dysprosium zinc silicide DyZnSi in P-6m2, No. 187 by SCAN+rVV10 => net magnetic moment 1.70 μB/atom
rhenium iron rhodium germanide ReFeRhGe in F-43m, No. 216 by r²SCAN => net magnetic moment 0.99 μB/atom